Simulation summary

isolated system of one neutral nitrogen atom and one neutral bismuth atom, lowest state found, referenced to the free atoms by scalar-relativistic ωB97M-V (remark: not checked against measurements; lacks spin-orbit coupling, which matters here) → pair interaction energy at an interatomic distance of 0.8 Å 193.7 eV, pair interaction energy at an interatomic distance of 0.9 Å 121.8 eV, pair interaction energy at an interatomic distance of 1 Å 77.52 eV, pair interaction energy at an interatomic distance of 1.1 Å 48.17 eV, pair interaction energy at an interatomic distance of 1.2 Å 28.63 eV, pair interaction energy at an interatomic distance of 1.3 Å 15.90 eV
isolated system of one neutral technetium atom and one neutral mercury atom, lowest state found, referenced to the free atoms by scalar-relativistic Hartree-Fock (remark: not checked against measurements) → pair interaction energy at an interatomic distance of 0.9 Å 445.6 eV, pair interaction energy at an interatomic distance of 1 Å 277.3 eV, pair interaction energy at an interatomic distance of 1.1 Å 177.8 eV, pair interaction energy at an interatomic distance of 1.2 Å 117.3 eV, pair interaction energy at an interatomic distance of 1.3 Å 79.67 eV, pair interaction energy at an interatomic distance of 1.4 Å 55.56 eV